DFT results

Ga4As3Bi (space group P-43m), Ge substituting for As, 1 in 12; HSE06; computed energy of the lowest unoccupied state relative to the highest occupied state 0.000 eV
MnCo (100) surface (space group Pmma), film thickness 7.8 Å; LDA (VWN); computed band gap 0.0 eV
Ba2LuIrO6 (space group Fm-3m), Pb substituting for Ir, 1 in 4; r2SCAN; density of states within about 0.4 eV of the Fermi energy 0.211 states/eV per atom; electron spin polarization in an energy window around E_F -95.27 %; total spin magnetic moment of the cell 7 μ_B; largest on-site spin moment 1.088 μ_B
Bi2SeO6 (space group Ccce), (110) surface, 5.3 Å film; SevenNet-0 (machine-learned potential); surface energy σ 0.2 J/m²
Fe3Pt (100) surface (space group I4/mmm), film thickness 3.7 Å; HSE06 (remark: doubtful: the run may have ended in a false, metastable or unconverged electronic or spin state); net magnetization 2.6 μB/atom
SrSnS2 (100) surface (space group P21/m), film thickness 4.2 Å; SCAN+rVV10; IP 4.6 eV
RhNi2Zn3 (space group P4/mmm); OFR2; density of states within about 0.4 eV of the Fermi energy 0.418 states/eV per atom
TiSn3S3Se5 (space group Pm), two-dimensional (2D) nanosheet, 2-layer-thick film; r²SCAN-L (remark: doubtful); IP 6.2 eV
Zn6S5Te (space group C2), (100) surface, 17.4 Å film; LDA; IP 5.9 eV
Co2AuSn4 (space group R-3m), Ni_Co center, sublattice concentration 1/8; LAK (remark: doubtful: it includes the strain energy of another functional's geometry); ΔE_sub -0.9 eV
MnPt4Co3Ni (space group Imm2); HSE06 (remark: doubtful: it includes the strain energy of another functional's geometry); E_f -0.3 eV per atom
ScHf2Zn9, (100)-oriented film, roughly 8 angstroms thick, using the ordered phase's crystallographic axes, outermost zinc atoms replaced by gallium; PBEsol; work function φ 4.2 eV
hexagonal chromium disilicide, Fe_Si center, sublattice concentration 1/18; LDA (remark: doubtful: it includes the strain energy of another functional's geometry); ΔE_sub 1.4 eV
Sc6SbS4 (space group P21/m); PBEsol; density of states within about 0.4 eV of the Fermi energy 0.598 states/eV per atom
Ba2PtNi (space group R3m), neutral Ba vacancy (site 2 of 2), 28-atom cell, from the pure elements; r²SCAN+rVV10 (remark: doubtful: it includes the strain energy of another functional's geometry); E_f 2.3 eV
CaFeIrP2 (space group I-4m2), neutral V_Ir center, 25-atom cell, μ_i = μ_i(pure element); r2SCAN; E_f 1.0 eV
PtZnIn, (110)-oriented film, thickness of about 11 Å, with substitution of the outermost In by Ga; MS0 (remark: doubtful: the k-mesh, or the interpolation on it, may be too coarse); work function φ 4.4 eV
HfPdAu2 (space group Pmmn); r2SCAN; lattice constant a 4.798 angstrom; length of lattice vector b 5.729 angstrom; lattice constant c 5.016 angstrom
AgHg2AlS4 (100) surface (space group I-42m), film thickness 5.8 Å; HISS; computed band gap 3.6 eV
NbMoCuAl3 (space group P63mc); PBEsol; density of states within about 0.4 eV of the Fermi energy 0.368 states/eV per atom; enthalpy of mixing ΔH_mix from the P63/mmc end members Nb2CuAl3 and Mo2CuAl3 -16.85 meV per atom
Sr2Ni2As2N (010) surface (space group C2/m), film thickness 4.0 Å; PBEsol+DMFT; largest paramagnetic-state d-shell local moment at long times 0.136 μ_B; largest instantaneous d-shell magnetic moment 1.072 μ_B; quasiparticle mass enhancement 1.276
Zr2TiSi2 (space group P4/mbm), (100) surface, 3.4 Å film; r2SCAN; density of states within about 0.2 eV of the Fermi energy 1.101 states/eV per atom
Sr2Mn3As2O2 (space group C2/m), P substituting for As, 1 in 8; r2SCAN; lattice constant a 5.821 angstrom; length of lattice vector b 5.823 angstrom; lattice constant c 9.955 angstrom; ⟨d_NN⟩ (dopant site, 4-fold coordination) 2.514 angstrom; per-atom volume change ΔV/V_0 -0.495 %
RuNi2Ga3 (space group P4/mmm); PBEsol; density of states within about 0.2 eV of the Fermi energy 0.394 states/eV per atom; Voigt–Reuss–Hill shear modulus 76.56 GPa; Young's modulus (Voigt–Reuss–Hill average) 202.4 GPa; stiffness matrix element C11 254.4 GPa; stiffness matrix element C12 163.0 GPa; stiffness matrix element C13 142.9 GPa
Bi2S2Se, As_Se center in a sheet, sublattice concentration 1/7; PBEsol; ΔE_sub 1.8 eV
AcIrCoO6 (space group P312), neutral Ac_i center, supercell of 27 atoms; PBEsol; total spin magnetic moment of the cell 0.002 μ_B; largest on-site spin moment 0.002 μ_B
Sr2ZnNBi (space group P21/m), Si_Bi center, sublattice concentration 1/6; r2SCAN; computed widest gap in the density of states around E_F 0.288 eV; computed energy of the lowest unoccupied state relative to the highest occupied state 0.000 eV
TiTaMo2 (space group P4mm); r2SCAN; lattice constant a 3.158 angstrom; lattice constant c 6.561 angstrom
LaMnIn5 (space group P4/mmm), Hg substituting for In (12-fold site), 1 in 20; BEEF-vdW; density of states within about 0.4 eV of the Fermi energy 0.608 states/eV per atom; electron spin polarization in an energy window around E_F -29.69 %; total spin magnetic moment of the cell 10.83 μ_B; largest on-site spin moment 3.018 μ_B
monoclinic HfO2 (space group P21/c), Rh substituting for Hf, 1 in 8; PBEsol; total spin magnetic moment of the cell 1 μ_B; largest on-site spin moment 0.452 μ_B
Si4Se3S (space group P1); HSE06; computed band gap 1.0 eV
Zn3Mo2O9 (space group P21/m), Sc_Mo center (site 2 of 2), sublattice concentration 1/4; HISS; computed widest gap in the density of states around E_F 2.045 eV; computed energy of the lowest unoccupied state relative to the highest occupied state 1.083 eV; total spin magnetic moment of the cell 3 μ_B; largest on-site spin moment 0.727 μ_B